DFT results

| Formula | Symmetry | Functional | Lowest optical phonon at the zone centre (negative if imaginary) [cm⁻¹] |
|---|---|---|---|
| Mo2TiSiC2 | P6_3/mmc, hexagonal | PET-OMAD-S (machine-learned potential) | 78.89 |